{"compound": "TaNbAsN", "space_group": "No. 25", "method": "PET-OMAD-S (machine-learned potential)", "VRH shear modulus G [GPa]": 126.5, "Young's modulus (Voigt–Reuss–Hill average) [GPa]": 321.4, "ν (Hill average)": 0.270, "v_L (polycrystal) [km s⁻¹]": 6.096, "speed of sound (shear waves, polycrystal) [km s⁻¹]": 3.422, "Debye temperature from elastic constants [K]": 471.1}
{"compound": "Au3Ag4", "space_group": "No. 71", "method": "MACE-MPA-0 (machine-learned potential)", "VRH shear modulus G [GPa]": 26.50, "Young's modulus (Voigt–Reuss–Hill average) [GPa]": 73.02, "ν (Hill average)": 0.378, "v_L (polycrystal) [km s⁻¹]": 3.163, "speed of sound (shear waves, polycrystal) [km s⁻¹]": 1.401, "Debye temperature from elastic constants [K]": 179.8}
{"compound": "RbKS", "space_group": "No. 129", "method": "SevenNet-0+D3(BJ) (machine-learned potential)", "VRH shear modulus G [GPa]": 9.91, "Young's modulus (Voigt–Reuss–Hill average) [GPa]": 25.38, "elastic stiffness c11 [GPa]": 33.57, "elastic stiffness c12 [GPa]": 11.97, "elastic stiffness c13 [GPa]": 10.36, "elastic stiffness c33 [GPa]": 41.50}
{"compound": "RbGeP", "space_group": "No. 160", "method": "PET-OMAD-S (machine-learned potential)", "VRH shear modulus G [GPa]": 23.08, "Young's modulus (Voigt–Reuss–Hill average) [GPa]": 56.91, "elastic stiffness c11 [GPa]": 70.17, "elastic stiffness c12 [GPa]": 19.66, "elastic stiffness c13 [GPa]": 16.63, "elastic stiffness c33 [GPa]": 73.21}
{"compound": "KRhO2", "space_group": "No. 227", "method": "DFT-PBEsol", "VRH shear modulus G [GPa]": 84.71, "Young's modulus (Voigt–Reuss–Hill average) [GPa]": 213.0, "elastic stiffness c11 [GPa]": 305.5, "elastic stiffness c12 [GPa]": 66.40, "elastic stiffness c44 [GPa]": 67.08}
{"compound": "ordered CdS0.8Se0.2", "space_group": "No. 82", "method": "Stillinger-Weber (force field)", "VRH shear modulus G [GPa]": 39.27, "Young's modulus (Voigt–Reuss–Hill average) [GPa]": 96.57, "elastic stiffness c11 [GPa]": 107.5, "elastic stiffness c12 [GPa]": 33.47, "elastic stiffness c13 [GPa]": 37.50, "elastic stiffness c33 [GPa]": 103.5}
{"compound": "Zn2Cd2SSeTe2", "space_group": "No. 42", "method": "revPBE0", "VRH shear modulus G [GPa]": 20.27, "Young's modulus (Voigt–Reuss–Hill average) [GPa]": 53.33, "maximum zone-centre phonon frequency ω_max of the modelled cell [cm^-1]": 253.7, "energy relative to the composition-weighted average of Cd4SSeTe2 and Zn4SSeTe2 in their I-42m forms [meV atom⁻¹]": 11.98, "ν (Hill average)": 0.316, "v_L (polycrystal) [km s⁻¹]": 3.782}
{"compound": "lithium selenogallate (LiGaSe2)", "space_group": "No. 156", "method": "PET-OMat-S (machine-learned potential)", "VRH shear modulus G [GPa]": 13.73, "Young's modulus (Voigt–Reuss–Hill average) [GPa]": 35.65, "elastic stiffness c11 [GPa]": 62.20, "elastic stiffness c12 [GPa]": 32.35, "elastic stiffness c13 [GPa]": 3.84, "elastic stiffness c33 [GPa]": 64.19}
{"compound": "YPdP", "space_group": "No. 216", "method": "PET-MAD-S 1.6+D3(BJ) (machine-learned potential)", "VRH shear modulus G [GPa]": 27.79, "Young's modulus (Voigt–Reuss–Hill average) [GPa]": 78.49, "elastic stiffness c11 [GPa]": 174.0, "elastic stiffness c12 [GPa]": 135.7, "elastic stiffness c44 [GPa]": 35.68, "ν (Hill average)": 0.412}
{"compound": "MgHfZrAg", "space_group": "No. 99", "method": "PET-OMat-S (machine-learned potential)", "VRH shear modulus G [GPa]": 37.54, "Young's modulus (Voigt–Reuss–Hill average) [GPa]": 96.12, "elastic stiffness c11 [GPa]": 131.2, "elastic stiffness c12 [GPa]": 33.53, "elastic stiffness c13 [GPa]": 56.95, "elastic stiffness c33 [GPa]": 99.05}
{"compound": "Nb2Mo3N5", "space_group": "No. 187", "method": "PET-MAD-S 1.6 (machine-learned potential)", "VRH shear modulus G [GPa]": 136.8, "Young's modulus (Voigt–Reuss–Hill average) [GPa]": 348.1, "elastic stiffness c11 [GPa]": 438.5, "elastic stiffness c12 [GPa]": 160.6, "elastic stiffness c13 [GPa]": 137.7, "elastic stiffness c33 [GPa]": 552.8}
{"compound": "K2AcSbTe4", "space_group": "No. 10", "method": "PET-OMat-S (machine-learned potential)", "VRH shear modulus G [GPa]": 13.97, "Young's modulus (Voigt–Reuss–Hill average) [GPa]": 34.96, "ν (Hill average)": 0.252, "v_L (polycrystal) [km s⁻¹]": 2.927, "speed of sound (shear waves, polycrystal) [km s⁻¹]": 1.687, "Debye temperature from elastic constants [K]": 163.5}
{"compound": "SrSnSe2", "space_group": "No. 166", "method": "PET-OMAD-S (machine-learned potential)", "VRH shear modulus G [GPa]": 26.32, "Young's modulus (Voigt–Reuss–Hill average) [GPa]": 66.86, "elastic stiffness c11 [GPa]": 79.50, "elastic stiffness c12 [GPa]": 25.97, "elastic stiffness c13 [GPa]": 38.32, "elastic stiffness c33 [GPa]": 72.39}
{"compound": "SrGa3", "space_group": "No. 166", "method": "PET-OMat-S (machine-learned potential)", "VRH shear modulus G [GPa]": 15.35, "Young's modulus (Voigt–Reuss–Hill average) [GPa]": 39.48, "elastic stiffness c11 [GPa]": 65.52, "elastic stiffness c12 [GPa]": 35.33, "elastic stiffness c13 [GPa]": 11.11, "elastic stiffness c33 [GPa]": 44.88}
{"compound": "Ti3Mo2Co", "space_group": "No. 123", "method": "EAM (force field)", "VRH shear modulus G [GPa]": 67.73, "Young's modulus (Voigt–Reuss–Hill average) [GPa]": 177.2, "elastic stiffness c11 [GPa]": 224.3, "elastic stiffness c12 [GPa]": 123.7, "elastic stiffness c13 [GPa]": 125.7, "elastic stiffness c33 [GPa]": 192.2}
{"compound": "Be3Zn5S5Se3", "space_group": "No. 156", "method": "PET-OMat-S+D3(BJ) (machine-learned potential)", "VRH shear modulus G [GPa]": 35.45, "Young's modulus (Voigt–Reuss–Hill average) [GPa]": 92.02, "elastic stiffness c11 [GPa]": 120.8, "elastic stiffness c12 [GPa]": 52.50, "elastic stiffness c13 [GPa]": 44.76, "elastic stiffness c33 [GPa]": 161.1}